Task: estimate the r²SCAN result for Re on Ca's site in CaF2 in Fm-3m (remark: the spin is unsure).
Answer: number of unpaired spins in charge state -2 3, number of unpaired spins in charge state -3 4, number of unpaired spins in charge state -4 3, on-site magnetic moment of Re in the +4 charge state, integrated over the PAW sphere 0.85 μ_B, on-site magnetic moment of Re in the +3 charge state, integrated over the PAW sphere 1.76 μ_B and on-site magnetic moment of Re in the +2 charge state, integrated over the PAW sphere 0.90 μ_B

Task: estimate the transition-state theory with Eckart tunneling on ωB97M-V//ωB97X-D3(BJ) result for the gas-phase ligand-exchange reaction Ti(CH3)Cl3 + SiH2I2 → TiCl3I + SiH2ICH3 (remark: not checked against measurements).
Answer: log10 k at 100 °C (high-pressure limit, k in cm³ molecule⁻¹ s⁻¹) -33.7, log10 k at 200 °C (high-pressure limit, k in cm³ molecule⁻¹ s⁻¹) -30.1, log10 k at 300 °C (high-pressure limit, k in cm³ molecule⁻¹ s⁻¹) -27.7 and log10 k at 400 °C (high-pressure limit, k in cm³ molecule⁻¹ s⁻¹) -26.0

Q: What does HSE06 give for Cr incorporated on the La sublattice in hexagonal La2O3 in P-3m1 (total magnetization (μB): 3 for q = 0, 4 for q = -1)?
A: The charge-state transition level (−1/0) referenced to the VBM is 2.92 eV and the charge-state transition level (−1/0) under the CBM is 2.32 eV.

Q: What does RPBE//r2SCAN+rVV10 give for the etch step (*Ge)(*GeH)2GeF + F(g) → (*GeH)2GeF2 + *Ge• (F• breaking the Ge-Ge back bond) on Ge(110), with one H on each top Ge atom (1.36 nm² cell) (remark: not checked against measurements)?
A: The energy of reaction, separated reactants to product is -2.95 eV.

Task: estimate the r2SCAN molecular dynamics result for one impact of a neutral 25 eV Kr atom on Br-terminated Si(100)-(2×1) (one Br per dimer atom) (incident at 0° to the surface normal, trajectory 0.93 Å from Br (height 2.1 Å above the top) and 0.70 Å from a top-level Si, 0 K slab, depth zero at the host's highest atom and increasing inward) (remark: one trajectory, not a mean).
Answer: depth coordinate of the projectile at time 69.5 fs -2.63 Å, depth coordinate of the projectile at time 106.9 fs -2.02 Å, depth coordinate of the projectile at time 190.9 fs -1.60 Å, depth coordinate of the projectile at time 307.9 fs -3.06 Å and depth coordinate of the projectile at time 373.9 fs -4.32 Å

Task: estimate the RPBE//rev-vdW-DF2 result for the Al(C2H5)3I* → Al(C2H5)3* + I* step on Al-terminated D0₂₃-ZrAl3(110) (remark: this method puts whole depositions too far uphill).
Answer: reaction energy for separately adsorbed reactants and products -0.23 eV

Task: estimate the r²SCAN result for a gallium dangling bond back-bonded to three nitrogen atoms near the interface of SiO2 on polar GaN faces (0.7 Å into the GaN from interface 1, the Ga face, (0001), of GaN against SiO2, total charge 0, reaction: among the atoms of Ga-H + H′2, a step that breaks Ga-O, Ga-H and H-H and forms Ga-H and H-H) (remark: one path at one site in one model; the products have a lower arrangement; not checked against measurements).
Answer: product-state energy referenced to the isolated neutral passivated defect and gaseous H2 0.59 eV

Q: What does transition-state theory on rev-vdW-DF2//r2SCAN+rVV10 give for the reaction O-WCl4* + N2H4 → O-WCl3(NHNH2)* + HCl (co-reactant's ligand exchange; following O-H* + WCl5 → O-WCl4* + HCl; the grafted W is bonded to one O and one OH of the surface) on α-cristobalite SiO2(101) with 4.9 single silanols per nm² (1.63 nm² cell) (remark: r2SCAN+rVV10 missed its lab check on barriers; the products lie above the transition state; the saddle may be that of another motion)?
A: The base-10 logarithm of the rate constant (s⁻¹) at 100 °C, with the adsorbed state as the initial state is -2.8, the base-10 logarithm of the rate constant (s⁻¹) at 200 °C, with the adsorbed state as the initial state is 0.5, the base-10 logarithm of the rate constant (s⁻¹) at 300 °C, with the adsorbed state as the initial state is 2.7 and the base-10 logarithm of the rate constant (s⁻¹) at 400 °C, with the adsorbed state as the initial state is 4.2.

Q: What does HSE06 give for Pt on Ga's site in GaAl7N8 in Cm (an ordered alloy)?
A: The 300 K emission peak width (FWHM) for capture of a VBM hole by the -1 charge state is 0.52 eV.

Task: estimate the r2SCAN+rVV10 result for the SrO-terminated (001) surface of tetragonal SrTiO3, bare before adsorbing 7.4 HBr per nm² (1.21 nm² supercell) (remark: a rebuilt layer, which a real surface needn't reach; from a provisional projection).
Answer: mean ICOHP per Br–Sr bond for added Br coordinated to 2 Sr and lying more than 0.6 Å below at least one of them -1.06 eV and bond order (ICOBI) averaged over the bonds from added Br to its Sr neighbours (2 bonded, one or more over 0.6 Å higher than the Br) 0.17

Q: What does HISS give for V_Ga near the HfO2/GaN(0001) interface (0.9 Å into the GaN from interface 1, the Ga face, (0001), of GaN against HfO2, at a site bonded to 3 N + 1 O, Fermi level at the VBM of GaN, against α-Ga) (remark: one site in one model; a hybrid's energy for a metal is a doubtful reference; not checked against measurements)?
A: The defect formation energy in charge state -1 is 8.96 eV, the defect formation energy in charge state -2 is 11.11 eV and the defect formation energy in charge state -3 is 13.69 eV.

Task: estimate the PBEsol on HSE06 geometries result for Nb incorporated on the Ga sublattice in zinc-blende GaP in F-43m (q = +1, S = 1/2, near-D2d symmetry).
Answer: total net spin on gallium atoms 0.15 electrons, total net spin on niobium atoms 0.72 electrons and total net spin on phosphorus atoms 0.13 electrons

Q: What does r2SCAN+rVV10 give for the reaction Sn-O + NH3 → Sn-NH2 + H-O of one molecule with one Sn-O bond in amorphous ZnSnO3 (at one 2.06 Å bond picked as typical, with the attacked Sn bonded to 6 O, and the leaving O to 2 Zn and 2 Sn at angles of 91°, 98° and 104° to the bond, with the molecule beside it, before it reacts) (remark: a learned potential made the glass; other bonds change too)?
A: The atoms-in-molecules (AIM) charge on the Sn undergoing attack is 2.53 e, the leaving O Bader charge is -1.27 e, the Bader charge of the nitrogen from the molecule is -1.43 e and the Bader effective charge of the H atom that undergoes transfer is 0.45 e.

Q: What does HSE06 give for Ir on Ga's site in zinc-blende GaAs in F-43m (charge 0, spin 1, about Cs symmetry, nucleus: Ga with 4 As at 2.45 Å, 4.05 Å from the atom with the most spin, mean of 2 alike) (remark: the ground state is unsure; the isotropic part lacks core polarization)?
A: The ⁶⁹Ga isotropic hyperfine coupling is 45.9 MHz and the ⁶⁹Ga anisotropic hyperfine parameter b (A∥ = a + 2b) is 3.49 MHz.

Task: estimate the HSE06 result for Cr on Zr's site in monoclinic ZrO2 in P21/c (charge -1, spin 3/2, about C1 symmetry, nucleus: Zr with 7 O at 2.05 to 2.31 Å, 3.3 Å from the atom with the most spin) (remark: not checked against measurements).
Answer: quadrupolar coupling constant of ⁹¹Zr -28.5 MHz and quadrupolar asymmetry parameter η_Q 0.03

Q: What does rev-vdW-DF2 with HSE06 band edges give for Sr incorporated on the Hf sublattice in HfZrO4 in Cmmm (atoms exchanged with reservoirs of the pure elements) (remark: not checked against measurements)?
A: The midgap formation energy is 3.98 eV and the energetically most favorable charge state, Fermi level halfway between VBM and CBM is -2 e.